Computed values

a learned potential (on structures that it relaxed and DFT didn't) run on O3-ScNaO2, ion: Na, by: vacancy, directions: 1 finished: activation energy for sodium migration by the vacancy mechanism along the most favourable path, from a machine-learned interatomic potential = 0.88 eV
a learned potential (on structures that it relaxed and DFT didn't) run on monoclinic AlLiNa2F6 (P21/c), ion: Na, by: vacancy, directions: 1 finished: activation energy for sodium migration by the vacancy mechanism along the most favourable path, from a machine-learned interatomic potential = 1.10 eV